Simulation summary

r²SCAN predicts that Ge2SnSi3C6 (P1) has an average bond length from Sn to its 2 closest atoms of 2.166 angstrom.